Computed values

Formula & Symmetry & Method & Average volume per atom [Å^3/atom] \\
\hline
Zn3Pd2Mg & P6/mmm, hexagonal & PET-OMat-S (machine-learned potential) & 16.6 \\
InPt2Zn & Pmm2, orthorhombic & HSE06 hybrid DFT & 16.1 \\